DFT results

double perovskite NiMn₂ReO₆ | r²SCAN+U | computed direct band gap: 0.37 eV